Rb2OsF6 [Fm-3m, #225], neutral Os vacancy, 36-atom supercell | DFT-HSE06 | N(E) within ~0.4 eV of EF 0.152 states/eV per atom | spin polarisation in the vicinity of the Fermi level 100 % | total spin moment ms of the cell 8 μ_B | max. atomic spin moment ms 1.732 μ_B
Rh6In3B2Sn2 [P-62m, #189], neutral In on the Rh site, 26-atom supercell | DFT-r2SCAN | N(E) within ~0.4 eV of EF 0.280 states/eV per atom
Sb3AsTe3 [C2/m, #12], neutral Sb on the As site, 42-atom supercell | TM | N(E) within ~0.4 eV of EF 0.193 states/eV per atom
CaPtAuAl2 [P4/nmm, #129], neutral Al self-interstitial, 30-atom supercell | DFT-PBEsol | N(E) within ~0.4 eV of EF 0.439 states/eV per atom
Mg6YAg4 [P-6m2, #187], Li dopant on a Mg site (4-fold site), substituted fraction x = 1/18 | DFT-r2SCAN | N(E) within ~0.4 eV of EF 0.401 states/eV per atom
HfTi7Zn4N4 [Aem2], far pair | OFR2 | N(E) within ~0.4 eV of EF 0.505 states/eV per atom
VCu5 [P2/m, #10] | DFT (LDA) | N(E) within ~0.4 eV of EF 0.786 states/eV per atom | spin polarisation in the vicinity of the Fermi level 22.27 % | max. atomic spin moment ms 1.483 μ_B
AuCu3 [P63/mmc, #194], Ag dopant on a Cu site, substituted fraction x = 1/18 | DFT-HSE06 | N(E) within ~0.4 eV of EF 0.252 states/eV per atom
LaMo2Si2C [P4/mmm] | BLYP | N(E) within ~0.4 eV of EF 0.536 states/eV per atom
Mg8LaZn4 [I4/mmm], neutral Zn-on-La antisite, 52-atom cell | DFT-r2SCAN | N(E) within ~0.4 eV of EF 0.356 states/eV per atom
Ag12Zn3Ga [P4/mmm], neutral Ag vacancy (site 4 of 5), 32-atom cell | r2SCAN+SOC | N(E) within ~0.4 eV of EF 0.271 states/eV per atom
SrNiAl2 [R-3m, #166], Ga dopant on an Al site, substituted fraction x = 1/16 | DFT-PBEsol | N(E) within ~0.4 eV of EF 0.675 states/eV per atom
YSc2InN [P4/mmm], neutral Y-on-Sc antisite, 30-atom cell | DFT-PBEsol | N(E) within ~0.4 eV of EF 0.453 states/eV per atom
Hf2Ti2C3N [R-3m], neutral Hf vacancy, 32-atom cell | DFT-PBEsol | N(E) within ~0.4 eV of EF 0.276 states/eV per atom
HfNiSi2 [P4/nmm, #129] | DFT-HSE06 | N(E) within ~0.4 eV of EF 0.430 states/eV per atom
Zr4O [Pm-3m, #221], neutral O vacancy, 40-atom supercell | AM05 | N(E) within ~0.4 eV of EF 0.919 states/eV per atom